DFT results

Crystal & Symmetry & Theory & Result \\
\hline
Ba2YTaO6 & C2/m & LDA & formation energy -3.6 eV per atom \\
Ba2CdSbO6 & Fm-3m & HSE06 & electronic DOS in a window of about ±0.2 eV centered on the Fermi energy 0.647 states/eV per atom \\